First-principles data

[RPBE] Σ53 (950)[001] symmetric tilt grain boundary in bcc Mo (remark: the same calculation in r2SCAN missed its lab check): excess energy of the grain boundary per unit area = 1.992 J/m^2
[r²SCAN + T-matrix and Boltzmann transport] 4H-carborundum (space group P6₃mc), molybdenum incorporated on the silicon sublattice, 4H polytype, quasi-cubic (k) Si site, charge +2, no free-carrier scattering, 1e20 defects/cm³ (remark: this method missed its lab check on dopants that give free carriers; the defect's scattering is probably a little low): average phonon-defect scattering rate at 2 THz = 0.77 ns⁻¹, average phonon-defect scattering rate at 3 THz = 5.7 ns⁻¹, average phonon-defect scattering rate at 4 THz = 47 ns⁻¹, average phonon-defect scattering rate at 6 THz = 310 ns⁻¹, average phonon-defect scattering rate at 8 THz = 110 ns⁻¹, average phonon-defect scattering rate at 12 THz = 92 ns⁻¹
[CCSD(T)//ωB97X-D3(BJ)] gas-phase reaction NH3 + SiH(OSiH3)3 → H2 + Si(NH2)(OSiH3)3, second reactant: a molecular model of a hydride; surface modeled: silica (remark: not checked against measurements): enthalpy change of the reaction at 298 K = -62.8 kJ mol⁻¹
[HSE06-D3//r²SCAN+rVV10] NbCl₅ on an amorphous SiO₂ film surface with [OH] = 4.1 nm⁻², coverage 0.69 per nm², intact (remark: the same calculation in r2SCAN+rVV10 missed its lab check; one small patch, and a learned potential made the glass; the surface is metastable, as it has a lower form): ΔE_ads (negative means binding) = -1.13 eV
[PBEsol + Boltzmann transport with a constant mean free path] hexagonal ZrCuGa (space group P6₃/mmc), r2SCAN structure (remark: the same calculation in r2SCAN missed its lab check; the lattice has imaginary phonons at 295 K in one or more functionals): weak-field ordinary Hall coefficient at 295 K with the magnetic field along the a axis = 0.870 ×10⁻¹⁰ m³/C, ordinary Hall resistivity per unit field ρH/B at 295 K for weak B along c (negative for electron-like conduction) = 4.60 ×10⁻¹⁰ m³/C, orientationally averaged weak-field ordinary Hall coefficient at 295 K = 2.11 ×10⁻¹⁰ m³/C
[HSE] β-Si3N4 (space group P63/m), vacancy of N next to interstitial H, charge -3, spin 1/2, on the N site with 3 Si at a mean 1.74 Å, about Cs symmetry, nucleus: Si with 3 N at 1.83 Å and 1 Si at 2.38 Å, 2.38 Å from the atom with the most spin, mean of 2 alike: integrated spin magnetization in the atom's Voronoi volume = 0.194 electrons, PAW-sphere s spin population of the atom = 0.009 electrons, p-projected spin magnetization within the atom's PAW sphere = 0.041 electrons, d-projected spin magnetization within the atom's PAW sphere = 0.026 electrons
[rev-vdW-DF2] CH₂NCH on Mo/N-terminated β-Mo₂N(001) (remark: this method missed its lab check; the program warned about an electronic state): formation energy taking CH₄(g), NH₃(g) and H₂(g) as reference states = 1.25 eV
[scalar-relativistic CCSD(T)] pair of neutral Mg and Y atoms in vacuum, lowest electronic state found, relative to the separate atoms (remark: not checked against measurements): interaction potential at an internuclear distance of 1.2 Å = 48.99 eV, interaction potential at an internuclear distance of 1.3 Å = 34.35 eV, interaction potential at an internuclear distance of 1.4 Å = 24.37 eV, interaction potential at an internuclear distance of 1.6 Å = 12.66 eV, interaction potential at an internuclear distance of 2.4 Å = 1.387 eV, interaction potential at an internuclear distance of 2.8 Å = 0.223 eV
[r²SCAN+rVV10] rs-GaN doped with 2.08 cation% Mg and 2.08 anion% O, stress-free, one quasi-random Ga47MgN47O cell: cell volume normalized per cation site = 18.67 Å^3
[r²SCAN+rVV10//PBE0-D3(BJ)] the gas-phase reaction Ru(chd)(CO)3 → Ru(chd)(CO)2 + CO, chd: 1,3-cyclohexadiene (remark: the same calculation in ωB97M-V missed its lab check): reaction enthalpy ΔrH at T = 298 K = 184.2 kJ mol⁻¹
[transition-state theory on r²SCAN+rVV10] bare NiSi(010) surface, indexed in Pnma with b as the shortest axis, reaction BuSH → C4H9S* + H* (by C-H scission; BuSH = butanethiol), 1.13 nm² cell, gas at 10 Pa (remark: this method missed its lab check on sticking probabilities; the slab has a lower form; with estimated vibrations): log10 of the forward prefactor in s⁻¹ at 250 °C, with the adsorbed state as the initial state = 12.7, log10 of the forward rate constant from the adsorbed state (s⁻¹) at 250 °C = 3.0
[r²SCAN-D4//ωB97X-D3(BJ)] gas-phase DEA channel GaH₃(thf) + e⁻ → GaH₂(thf)⁻ (weakly bound fragment complex) + H, thf: tetrahydrofuran (remark: not checked against measurements): reaction threshold energy from thermochemistry at 0 K = 2.65 eV